Hf₆Al₃CN₂ in C2/m, No. 12 by PBEsol → bulk elastic modulus 154 GPa
Sc₂In₂AlN₅ in R3̄m, No. 166 by LDA → computed Eg 1.3 eV
Au₂CrO₂ in P3̄m1, No. 164 by HSE06 (remark: without LO-TO splitting) → highest Γ-point phonon frequency 602 cm⁻¹
Ba₂Au in Cmce, No. 64 by PET-MAD-S 1.6 (machine-learned potential) → lowest optical phonon frequency at Γ (imaginary shown as negative) 13.62 cm⁻¹
V4AuAlC2 in P-6m2 by optB86b-vdW → density of states within about 0.2 eV of the Fermi energy 0.509 states/eV per atom
La₃PSeS in C2, No. 5 by r2SCAN+D4 → volume per atom 27 A^3/atom
Ga4AlP4Sb in Imm2, -3% biaxial strain in the (001) plane, other dimensions held by r²SCAN (remark: without LO-TO splitting) → highest Γ-point phonon frequency 478 cm⁻¹
Ti₂TaNi in P4/mmm, No. 123 by PBEsol (remark: doubtful: it relaxed to a cell whose proportions differ from the given one's by over 8%) → E_f -0.2 eV per atom
MgZn2S2Te in P3m1 by r²SCAN → lowest optical phonon frequency at Γ (imaginary shown as negative) 48.42 cm⁻¹, directionally averaged lattice thermal conductivity κL at 300 K 9.174 W m⁻¹ K⁻¹, κL perpendicular to c at 300 K 10.18 W m⁻¹ K⁻¹, lattice contribution to the c-axis thermal conductivity at 300 K 7.162 W m⁻¹ K⁻¹, mean κ_lat of the monoisotopic crystal at T = 300 K 9.499 W m⁻¹ K⁻¹
TaIrAuNi in I4̄m2, No. 119 by BEEF-vdW (remark: without LO-TO splitting) → highest Γ-point phonon frequency 188 cm⁻¹
Sc₄AsSe₃ in Cmmm, No. 65 by vdW-DF2 (remark: without LO-TO splitting) → highest Γ-point phonon frequency 230 cm⁻¹
Ta₂CrFe in P4/mmm, No. 123 by HSE06 (remark: doubtful) → E_f 0.2 eV per atom
Tl₆Si₅ in R3̄c, No. 167 by r²SCAN (remark: without LO-TO splitting) → highest Γ-point phonon frequency 421 cm⁻¹
MgHf₂Ir in Fm3̄m, No. 225 by r²SCAN → theoretical density 12.85 g/cm3, mean NN distance 2.887 Å, a 6.668 Å, mean bond length between the Hf site and its 8 nearest neighbours 2.887 Å
ordered Sn₀.₅Si₀.₅O₂ in Cmmm, No. 65, applied [001]–[010] shear of +1.5% by HSE06 → computed direct band gap 4.104 eV
Ca₃SSe₂ in P3̄m1, No. 164 by HSE06+BSE → RI at 589 nm (incl. excitons) 2.482